Calculations on MnTe (P63/mmc) (-1% biaxial strain in the (0001) plane) with MACE-MPA-0 (machine-learned potential) yield a strain energy of 1.093 meV atom⁻¹ and an average of the two in-plane principal stresses (tension taken as positive) of -0.735 GPa.

Calculations on Al4CO4 (Cmc21) (+1.5% uniaxial strain along [001]) with GGA-PBEsol yield a strain energy of 1.261 meV atom⁻¹ and an axial stress under uniaxial loading (tensile positive) of 2.274 GPa.

Calculations on Sb4As2TeS3 (Cm, No. 8) (uniaxial [010] strain of +1.6%) with r2SCAN+D3(BJ) yield a strain energy of 1.350 meV atom⁻¹ and an axial stress under uniaxial loading (tensile positive) of 1.040 GPa.

Calculations on PdPtGe (P63mc, No. 186) ((0001) biaxial strain, ε = +2.4%) with MACE-MPA-0 (machine-learned potential) yield a strain energy of 9.768 meV atom⁻¹ and an average of the two in-plane principal stresses (tension taken as positive) of 4.029 GPa.

With MS-B86bl, we obtain for Te (P3121, No. 152) (under +3.6% shear between [11-20] and [1-100]) a strain energy of 1.678 meV atom⁻¹ and a shearing stress (τ) of 0.436 GPa.

With PET-MAD-S 1.6 (machine-learned potential), we obtain for HfTi4N5 (I4/mmm, No. 139) (uniaxial [110] strain of +1.5%) a strain energy of 3.384 meV atom⁻¹ and an axial stress under uniaxial loading (tensile positive) of 7.056 GPa.

Calculations on C10H14O4Pt (P-1, No. 2) ((001) biaxial strain, ε = +1%) with r2SCAN+rVV10 yield a strain energy of 0.168 meV atom⁻¹ and an average of the two in-plane principal stresses (tension taken as positive) of 0.274 GPa.

Calculations on C2H8ClN5O (P-1, No. 2) (uniaxial [001] strain of -3%) with r2SCAN+D3(BJ) yield a strain energy of 1.095 meV atom⁻¹ and an axial stress under uniaxial loading (tensile positive) of -1.151 GPa.

Calculations on Ba3Mn2FeO9 (P3m1, No. 156) (+1.5% equibiaxial strain in (0001), other strain components zero) with MACE-MPA-0 (machine-learned potential) (remark: doubtful) yield a strain energy of 4.929 meV atom⁻¹ and an average of the two in-plane principal stresses (tension taken as positive) of 3.875 GPa.

Calculations on KNaSr2Cl6 (R3) (-1.6% biaxial strain in the (10-10) plane) with r²SCAN yield a strain energy of 1.644 meV atom⁻¹ and an average of the two in-plane principal stresses (tension taken as positive) of -0.436 GPa.

Calculations on Cu2HgSiSeS2Te (Cm, No. 8) (under uniaxial strain of +3% in the [001] direction, other dimensions fixed) with r²SCAN yield a strain energy of 6.166 meV atom⁻¹ and an axial stress under uniaxial loading (tensile positive) of 2.905 GPa.

With MACE-MPA-0 (machine-learned potential), we obtain for VNi6Si (P4/mmm) (+1.6% uniaxial strain along [100], other dimensions held) a strain energy of 2.779 meV atom⁻¹ and an axial stress under uniaxial loading (tensile positive) of 4.964 GPa.

With PET-MAD-S 1.6 (machine-learned potential), we obtain for MgCd2Te3 (C2) (+3% shear strain between [100] and [010]) a strain energy of 1.500 meV atom⁻¹ and a shearing stress (τ) of 0.507 GPa.

Calculations on PbSnO3 (C2/m, No. 12) ((001) biaxial strain, ε = -0.75%) with r2SCAN+rVV10 yield a strain energy of 1.369 meV atom⁻¹ and an average of the two in-plane principal stresses (tension taken as positive) of -1.718 GPa.

With PET-OMat-S (machine-learned potential), we obtain for V2Ti3Si4 (P21/c) (+0.75% biaxial strain in the (001) plane) a strain energy of 1.643 meV atom⁻¹ and an average of the two in-plane principal stresses (tension taken as positive) of 2.405 GPa.

With PET-OMAD-S (machine-learned potential), we obtain for Mo4Cu3 (Fmmm, No. 69) (uniaxial [001] strain of +2.4%) a strain energy of 4.506 meV atom⁻¹ and an axial stress under uniaxial loading (tensile positive) of 4.385 GPa.